Calculated properties

formula  system  method  remark  segregation energy from its most stable site in bulk Cu (negative if bound) (most stable site) [eV]
fcc Cu Σ13 (510)[001] symmetric tilt GB with Mn at the boundary  GB solute coverage = 1.02 atoms nm⁻²  RPBE  the same calculation in r2SCAN missed its lab check  -0.39